Calculated properties

gaseous SiPh(OMe)3, name: trimethoxy(phenyl)silane by ωB97M-V//ωB97X-D3(BJ) => C 2p component of the MO emptied upon vertical ionization 96 %, root-mean-square radius of the orbital emptied on vertical ionisation 1.9 Å
gaseous CoMe2, name: dimethylcobalt by ωB97M-V//ωB97X-D3(BJ) (remark: spin-contaminated; not a one-electron transition, so may not be a spectrum's first strong band) => C 2p component of the MO emptied upon vertical ionization 83 %, C 2s component of the MO emptied upon vertical ionization 6 %, Co 3d component of the MO emptied upon vertical ionization 4 %, fraction of the orbital vacated by vertical ionization not spanned by the occupied free-atom shells 5 %, root-mean-square radius of the orbital emptied on vertical ionisation 2.0 Å
gaseous In(tBu)3, name: tris(tert-butyl)indium by ωB97M-V//ωB97X-D3(BJ) => C 2p component of the MO emptied upon vertical ionization 61 %, H 1s component of the MO emptied upon vertical ionization 17 %, In 5p component of the MO emptied upon vertical ionization 15 %, root-mean-square radius of the orbital emptied on vertical ionisation 2.5 Å
gaseous AlMe2(dmp), name: (3-dimethylaminopropyl)dimethylaluminium by ωB97M-V//ωB97X-D3(BJ) => C 2p component of the MO emptied upon vertical ionization 74 %, Al 3p component of the MO emptied upon vertical ionization 10 %, H 1s component of the MO emptied upon vertical ionization 8 %, C 2s component of the MO emptied upon vertical ionization 5 %, root-mean-square radius of the orbital emptied on vertical ionisation 1.9 Å
gaseous BMe2(iPr), name: isopropyldimethylborane by ωB97M-V//ωB97X-D3(BJ) => C 2p component of the MO emptied upon vertical ionization 60 %, H 1s component of the MO emptied upon vertical ionization 20 %, B 2p component of the MO emptied upon vertical ionization 16 %, root-mean-square radius of the orbital emptied on vertical ionisation 1.9 Å
gaseous C4H2, name: butadiyne by ωB97M-V//ωB97X-D3(BJ) => C 2p component of the MO emptied upon vertical ionization 97 %, root-mean-square radius of the orbital emptied on vertical ionisation 1.9 Å
gaseous Hhfac, name: hexafluoroacetylacetone (enol) by ωB97M-V//ωB97X-D3(BJ) => C 2p component of the MO emptied upon vertical ionization 59 %, O 2p component of the MO emptied upon vertical ionization 36 %, root-mean-square radius of the orbital emptied on vertical ionisation 1.6 Å
gaseous Mg(iPr)Cl, name: chloro(isopropyl)magnesium by ωB97M-V//ωB97X-D3(BJ) => C 2p component of the MO emptied upon vertical ionization 64 %, H 1s component of the MO emptied upon vertical ionization 16 %, Mg 3s component of the MO emptied upon vertical ionization 10 %, Cl 3p component of the MO emptied upon vertical ionization 5 %, root-mean-square radius of the orbital emptied on vertical ionisation 1.8 Å
gaseous ZnMe(CF3), name: methyl(trifluoromethyl)zinc by ωB97M-V//ωB97X-D3(BJ) => C 2p component of the MO emptied upon vertical ionization 58 %, F 2p component of the MO emptied upon vertical ionization 20 %, C 2s component of the MO emptied upon vertical ionization 14 %, fraction of the orbital vacated by vertical ionization not spanned by the occupied free-atom shells 7 %, root-mean-square radius of the orbital emptied on vertical ionisation 2.1 Å
gaseous Rh(C5Me5)(cod), name: (1,5-cyclooctadiene)(pentamethylcyclopentadienyl)rhodium by ωB97M-V//ωB97X-D3(BJ) => C 2p component of the MO emptied upon vertical ionization 72 %, Rh 4d component of the MO emptied upon vertical ionization 16 %, H 1s component of the MO emptied upon vertical ionization 8 %, root-mean-square radius of the orbital emptied on vertical ionisation 2.4 Å
gaseous Sr(allyl)2, name: bis(allyl)strontium by ωB97M-V//ωB97X-D3(BJ) => C 2p component of the MO emptied upon vertical ionization 93 %, fraction of the orbital vacated by vertical ionization not spanned by the occupied free-atom shells 5 %, root-mean-square radius of the orbital emptied on vertical ionisation 1.8 Å
gaseous InMe3(SMe2), name: (dimethyl sulfide)trimethylindium by ωB97M-V//ωB97X-D3(BJ) => C 2p component of the MO emptied upon vertical ionization 76 %, In 5p component of the MO emptied upon vertical ionization 11 %, H 1s component of the MO emptied upon vertical ionization 5 %, C 2s component of the MO emptied upon vertical ionization 5 %, root-mean-square radius of the orbital emptied on vertical ionisation 2.1 Å